Q: What does r²SCAN give for RbNdW2O8 in C2/c (temperature: 600 K)?
A: The lattice thermal conductivity (a) is 1.7 W/(m K), the lattice thermal conductivity (b) is 1.4 W/(m K) and the lattice thermal conductivity (c) is 1.9 W/(m K).